Computed values

compound, case, theory, remark, "infrared intensity (per cell, field normal to the surface) [km/mol]"
"dimerized Si(100) slab (2×1 reconstruction, one terminal H per dimer atom)", "band of the skeletal bend at Si bonded to C, two O and Si (the 2nd highest in wavenumber of 3 such; one mode per cell) at the reacting site after the step Si-H* + SiPh(OMe)3 → Si-SiPh(OMe)2* + MeOH, in-plane cell area of 1.2 nm²", DFT (PBEsol), not checked against measurements; the product may have lower forms, 3.1
α-cristobalite SiO2(101) with 4.9 single silanols per nm², "band of the bend of OH bonded to Si (mixed with the bend of CH bonded to two C and Ru; the 2nd highest in wavenumber of 3 such; one mode per cell) at the reacting site before the step O-Ru(C5H5)(CO)2* + H2O → O-Ru(OH)(CO)2* + CpH (earlier: RuCpEt(CO)2 binds at O-H and loses Et as C2H6), 1.6 nm² cell", r²SCAN+rVV10, not checked against measurements, 14
"hydroxylated monoclinic ZrO2(001), with 7.5 bridging OH per nm²", "band of the bend of OH bonded to two Zr (the highest in wavenumber of 3 such; 2 modes per cell) at the reacting site before the step O-H* + HfCl4 → O-HfCl3* + HCl, 1.1 nm² cell", rev-vdW-DF2, not checked against measurements, 3.9
pristine Ru(0001), "band of the Ru-O stretch of O bonded to Mo and Ru (the lower in wavenumber of 2 such; one mode per cell) at the reacting site before the step MoO2Cl* → MoO2* + Cl* (earlier: MoO2Cl2 dissociates at its bond to Cl), in-plane cell area of 1.0 nm²", r²SCAN+rVV10, not checked against measurements, 0.5